Ba3In2Si4 (space group C2/m) | r2SCAN | average interband ε₂ between 800 and 2500 nm: 14